Calculated properties

Q: What does HSE06 give for Ho6NpO12 (R-3) (remark: 4f levels left out)?
A: The theoretical energy gap is 3.82 eV.

Q: What does r2SCAN + spin-orbit coupling give for LaTaN3 (P1)?
A: The spin splitting of the valence band is 6 meV and the energy separation of the spin-split conduction bands is 100 meV.